Calculated properties

When the band of the Si-O stretch of OH bonded to Hf and Si (mixed with the torsion of OH bonded to Si; 2 modes per cell) at the reacting site before the step Hf-O-H* + InMe3 → Hf-O-InMe2* + CH4 (earlier: HfCl4 binds at O-H and loses Cl as HCl, then H2O replaces the grafted group's Cl with OH, releasing HCl (three times)) on α-cristobalite SiO2(101) with 4.9 single silanols per nm² (1.6 nm² cell) is calculated with DFT-PBEsol (remark: such values missed their lab check in r2SCAN+rVV10), the intensity-weighted harmonic frequency ΣI_iω_i/ΣI_i is 845 cm⁻¹.